Simulation summary

1. LuAlO₃ (P2₁/m): r²SCAN density ρ 6.405 g/cm^3, avg. NN distance rNN 1.878 angstrom, unit-cell parameter a 5.325 angstrom, b lattice parameter 3.418 angstrom, lattice parameter c 7.521 angstrom, angle β between the conventional lattice vectors a and c 108.8 ° [observed: LuAlO3 (perovskite, Pnma): density 8.34 g/cm³ (single crystal)]
2. WNi2Al (P4/mmm): r²SCAN density ρ 11.04 g/cm^3, avg. NN distance rNN 2.505 angstrom, unit-cell parameter a 2.709 angstrom, lattice parameter c 6.730 angstrom, mean bond length between the Al site and its 12 nearest neighbours 2.542 angstrom
3. BaAu₃Ga (I4mm): r²SCAN density ρ 11.24 g/cm^3, avg. NN distance rNN 2.732 angstrom, unit-cell parameter a 4.843 angstrom, lattice parameter c 10.05 angstrom, mean bond length between the Ga site and its 5 nearest neighbours 2.582 angstrom
4. BaAu₄ZnIn (I-4m2): PBEsol density ρ 12.79 g/cm^3, avg. NN distance rNN 2.830 angstrom, unit-cell parameter a 7.174 angstrom, lattice parameter c 5.577 angstrom, mean bond length between the Ba site and its 20 nearest neighbours 3.526 angstrom
5. Al2Ga2NAs3 (Cm): r²SCAN density ρ 4.667 g/cm^3, avg. NN distance rNN 2.208 angstrom, unit-cell parameter a 12.58 angstrom, b lattice parameter 3.767 angstrom, lattice parameter c 6.602 angstrom, angle β between the conventional lattice vectors a and c 100.6 °
6. TaNb₂Mo₃ (Amm2): r²SCAN density ρ 10.85 g/cm^3, avg. NN distance rNN 2.734 angstrom, unit-cell parameter a 3.210 angstrom, b lattice parameter 4.599 angstrom, lattice parameter c 13.57 angstrom, mean bond length between the Ta site and its 14 nearest neighbours 2.989 angstrom
7. ZrAlGe (P-62m): r²SCAN density ρ 5.987 g/cm^3, avg. NN distance rNN 2.630 angstrom, unit-cell parameter a 6.916 angstrom, lattice parameter c 3.833 angstrom, mean bond length between the Zr site and its 11 nearest neighbours 2.960 angstrom
8. Ge₂C (Imm2): r²SCAN density ρ 5.809 g/cm^3, avg. NN distance rNN 2.063 angstrom, unit-cell parameter a 3.466 angstrom, b lattice parameter 10.47 angstrom, lattice parameter c 4.953 angstrom, mean bond length between the C site and its 4 nearest neighbours 2.040 angstrom
9. B1 SrSe, -2.4% equibiaxial strain in (001): r²SCAN density ρ 4.662 g/cm^3, avg. NN distance rNN 3.063 angstrom, smallest first-neighbour distance of selenium 3.063 angstrom, distance from Se to its farthest first-shell neighbor 3.162 angstrom, εzz (z normal to the (001) plane) 0.726 % [observed: unstrained SrSe (Fm-3m): density 4.54 g/cm³]
10. Mn₅Si (Cmmm): PBEsol density ρ 7.914 g/cm^3, avg. NN distance rNN 2.388 angstrom, unit-cell parameter a 3.869 angstrom, b lattice parameter 8.481 angstrom, lattice parameter c 3.873 angstrom, mean bond length between the Si site and its 12 nearest neighbours 2.515 angstrom
11. AgSb3S6 (C2/m): r²SCAN density ρ 4.692 g/cm^3, avg. NN distance rNN 2.529 angstrom, unit-cell parameter a 13.33 angstrom, b lattice parameter 3.760 angstrom, lattice parameter c 9.453 angstrom, angle β between the conventional lattice vectors a and c 95.94 °
12. In₄GaN₅ (R3m): r²SCAN density ρ 6.739 g/cm^3, avg. NN distance rNN 2.093 angstrom, unit-cell parameter a 3.464 angstrom, lattice parameter c 42.61 angstrom, mean bond length between the N site and its 4 nearest neighbours 2.126 angstrom
13. NaScO₂ (I-42d): r²SCAN density ρ 2.739 g/cm^3, avg. NN distance rNN 2.074 angstrom, unit-cell parameter a 5.181 angstrom, lattice parameter c 9.031 angstrom, mean bond length between the Sc site and its 4 nearest neighbours 1.984 angstrom
14. Pd₂PtTe₆ (R-3): PBEsol density ρ 9.008 g/cm^3, avg. NN distance rNN 2.692 angstrom, unit-cell parameter a 6.995 angstrom, lattice parameter c 15.31 angstrom, mean Pd–neighbor distance (6 nearest neighbors) 2.699 angstrom, mean Pt–neighbor distance (6 nearest neighbors) 2.691 angstrom
15. BaAl₅ (P6/mmm): PBEsol density ρ 3.383 g/cm^3, avg. NN distance rNN 2.838 angstrom, unit-cell parameter a 4.564 angstrom, lattice parameter c 7.409 angstrom, mean first-shell distance at the Al site 2.855 angstrom
16. NbTa₂W₃ (Amm2): r²SCAN density ρ 16.58 g/cm^3, avg. NN distance rNN 2.753 angstrom, unit-cell parameter a 3.207 angstrom, b lattice parameter 4.592 angstrom, lattice parameter c 13.68 angstrom, mean bond length between the Nb site and its 14 nearest neighbours 2.994 angstrom
17. FrNiH (Cmcm): r²SCAN density ρ 6.413 g/cm^3, avg. NN distance rNN 2.127 angstrom, unit-cell parameter a 6.260 angstrom, b lattice parameter 9.884 angstrom, lattice parameter c 4.733 angstrom, mean bond length between the Ni site and its 2 nearest neighbours 1.590 angstrom
18. Tl₂BaCd₂O₄ (C2/m): HSE06 density ρ 7.379 g/cm^3, avg. NN distance rNN 2.295 angstrom, unit-cell parameter a 12.90 angstrom, b lattice parameter 3.925 angstrom, lattice parameter c 9.481 angstrom, angle β between the conventional lattice vectors a and c 128.5 °
19. Ca₂Cu₄SeS₃ (Cm): HSE06 density ρ 4.679 g/cm^3, avg. NN distance rNN 2.485 angstrom, unit-cell parameter a 14.87 angstrom, b lattice parameter 3.977 angstrom, lattice parameter c 6.896 angstrom, angle β between the conventional lattice vectors a and c 117.5 °
20. half-Heusler TiPdGe, -1.5% equibiaxial strain in (110): r²SCAN density ρ 7.387 g/cm^3, avg. NN distance rNN 2.536 angstrom, smallest first-neighbour distance of palladium 2.535 angstrom, distance from Pd to its farthest first-shell neighbor 2.564 angstrom, εzz (z normal to the (110) plane) 1.292 %
21. V₂TiWS₈ (Pmm2): r2SCAN+D3(BJ) density ρ 4.561 g/cm^3, avg. NN distance rNN 2.369 angstrom, unit-cell parameter a 3.200 angstrom, b lattice parameter 12.05 angstrom, lattice parameter c 5.573 angstrom, mean bond length between the W site and its 6 nearest neighbours 2.399 angstrom
22. MgYAg₂Si₂ (P-3m1): r²SCAN density ρ 5.687 g/cm^3, avg. NN distance rNN 2.670 angstrom, unit-cell parameter a 4.336 angstrom, lattice parameter c 6.906 angstrom, mean bond length between the Ag site and its 3 nearest neighbours 2.541 angstrom
23. Cd₂HgZnS₃Se (Pm): HSE06 density ρ 5.544 g/cm^3, avg. NN distance rNN 2.474 angstrom, unit-cell parameter a 6.738 angstrom, b lattice parameter 4.113 angstrom, lattice parameter c 7.198 angstrom, angle β between the conventional lattice vectors a and c 90.34 °
24. MgPd2Cd3 (P6/mmm): r²SCAN density ρ 7.918 g/cm^3, avg. NN distance rNN 2.843 angstrom, unit-cell parameter a 5.542 angstrom, lattice parameter c 4.529 angstrom, mean bond length between the Cd site and its 8 nearest neighbours 2.772 angstrom